Calculations on TaBiSr2O6 (space group No. 25) with PW91 yield a theoretical energy band gap of 1.83 eV.
With rSCAN, we obtain for Hf3C2 (space group No. 194) (under 6 GPa) a density of states within about 0.2 eV of the Fermi energy of 0.230 states/eV per atom.
Calculations on B2 AlNi with PBEsol yield a density of states within about 0.2 eV of the Fermi energy of 0.409 states/eV per atom, a mean Fermi velocity ⟨vF⟩ of 7.209 10⁵ m/s, a Drude plasma energy ħω_p averaged over directions of 7.277 eV and a ⟨ρλ⟩ (orientational average) of 7.194 10⁻¹⁶ Ω m².
With PET-OMat-S (machine-learned potential), we obtain for B1 SrTe a polycrystalline longitudinal sound velocity of 3.591 km s⁻¹, an isotropic aggregate VS of 2.072 km s⁻¹ and a Debye temperature from elastic constants of 203.7 K.
With PET-OMat-S (machine-learned potential), we obtain for rutile SnO2 (space group P42/mnm) (-1.5% biaxial strain in the (001) plane) a softest optical mode frequency at q = 0 (negative if unstable) of 62.19 1/cm.
With PBEsol, we obtain for wurtzite SiC (initialized in the wurtzite phase) a theoretical minimum direct band gap of 3.859 eV. In the lab, SiC (3C, F-43m) shows a smallest direct gap of 6.0 eV (298 K).
With PET-OMat-S (machine-learned potential), we obtain for FeBi2ScO6 (space group No. 146) ((0001) biaxial strain, ε = +0.5%) a strain-induced change in total energy of 0.602 meV/atom and a mean biaxial stress (tension positive) of 1.387 GPa.
Calculations on MoW2TaS8 (space group No. 25) (under uniaxial strain of +2.4% in the [100] direction, other dimensions fixed) with GFN1-xTB (tight binding) yield a theoretical energy band gap of 0.00 eV.